Zn2Pd2La [I4/mmm, tetragonal] was studied in DFT (r2SCAN), where its density of states at the Fermi level equals 0.46 per eV per atom.
TiHf3N [Pm-3m, cubic] was studied in DFT (r2SCAN), where its σ_abs/V for a small spherical nanoparticle in water at λ = 400–700 nm equals 16 μm²/μm³ and its σ_abs/V for a small spherical nanoparticle in water at λ = 700–1350 nm equals 5.6 μm²/μm³.
RbKB2F8 [R-3m, rhombohedral] was studied in DFT (r2SCAN), where its K NQCC (absolute value) equals 3.14 MHz, its highest NQR transition frequency for K equals 1.57 MHz, its electric field gradient (EFG) Vzz at boron nuclei equals -0.032 ×10²¹ V/m², its asymmetry parameter of the electric field gradient at B equals 0.00, its B NQCC (absolute value) equals 0.031 MHz and its highest NQR transition frequency for B equals 0.016 MHz.
TlV2P4O14 [P-1, triclinic] was studied in hybrid DFT (HSE06), where its calculated bandgap energy equals 1.60 eV.
Within r2SCAN+U+rVV10, NbCrI6 [Cm, monoclinic] is found to have a Nb NQCC (absolute value) of 78.7 MHz and a highest NQR transition frequency for Nb of 13.0 MHz.
AuBa [Pnma, orthorhombic] was studied in DFT (r2SCAN), where its mean net atomic charge of Ba from Bader analysis equals 1.20 e and its mean net atomic charge of Au from Bader analysis equals -1.20 e.
FeCuAg2F7 [C2/c, monoclinic] was studied in r2SCAN+U, where its closest Cu–F contact distance equals 1.90 Å, its closest Fe–F contact distance equals 1.90 Å and its closest Ag–F contact distance equals 2.31 Å.
Within r2SCAN+rVV10, Zr2Te3 [R-3, rhombohedral] is found to have a lightness (L*) of 66, a CIELAB red-green coordinate a* of 3, a b* value of 2 and a CIELAB chroma C* of 4.